{"compound": "Σ13[001](320) symmetrical tilt grain boundary in body-centered cubic tungsten", "method": "RPBE", "remark": "not checked against measurements", "separation work [J/m2]": 4.53}
{"compound": "Σ43 (335)[1-10] symmetric tilt grain boundary in fcc Rh", "method": "GGA-PBEsol", "remark": "not checked against measurements; a lower structure may exist; may depend on the cell's size", "separation work [J/m2]": 4.20}
{"compound": "Σ29 (423)[11-2] symmetrical tilt grain boundary in face-centered cubic copper", "method": "GGA-PBEsol", "remark": "not checked against measurements", "separation work [J/m2]": 2.74}
{"compound": "Σ13 (111) twist grain boundary in fcc Al", "method": "r²SCAN", "remark": "not checked against measurements", "separation work [J/m2]": 1.52}
{"compound": "Σ79 (10 7 3)[-111] symmetric tilt grain boundary in bcc Mo", "method": "r²SCAN", "remark": "not checked against measurements", "separation work [J/m2]": 4.34}
{"compound": "Σ35 (513)[11-2] symmetric tilt grain boundary in fcc Ir", "method": "RPBE", "remark": "not checked against measurements", "separation work [J/m2]": 3.95}
{"compound": "the Σ51 (551)[1-10] symmetric tilt grain boundary in rock-salt TaC", "method": "GGA-PBEsol", "remark": "not checked against measurements", "separation work [J/m2]": 5.47}